DFT results

When a ruthenium atom occupying a cobalt lattice site in CsCl-type cobalt monosilicide in Pm-3m, no. 221 (substitution level 1/16) is calculated with rSCAN (remark: doubtful: it includes the strain energy of another functional's geometry), the substitutional energy is -0.26 eV.
We ran PBE+SOC on the NaCl-type lanthanum monotelluride (001) surface (9.7 Å thick film) and found that its E_vac − EF is 2.70 eV.
We ran r2SCAN+D3(BJ) on WHfSe4 in Cm, no. 8 and found that its density of states within about 0.2 eV of the Fermi energy is 0.452 states/eV per atom.
We ran WC on ZrCo3B2 in P6/mmm, no. 191 and found that its density of states within about 0.4 eV of the Fermi energy is 0.573 states/eV per atom.
When the strontium disilicide (001) surface in P4_332, no. 212 (6.5 Å thick film) is calculated with HSE06, the E_vac − EF is 3.48 eV.
When a gold atom occupying a palladium lattice site in PdPb2 in I4/mcm, no. 140 (substitution level 1/8) is calculated with r2SCAN, the density of states within about 0.4 eV of the Fermi energy is 0.451 states/eV per atom.
We ran LDA on SiGeN2O in P21 (remark: doubtful: it includes the strain energy of another functional's geometry) and found that its alloy formation enthalpy from the Cmc21 parent compounds Si2N2O and Ge2N2O is 2.690 meV/atom.
We ran PBEsol on La4N3HF2 in Pm and found that its mean F–neighbor distance (4 nearest neighbors) is 2.687 Å and its mean H–neighbor distance (4 nearest neighbors) is 2.550 Å.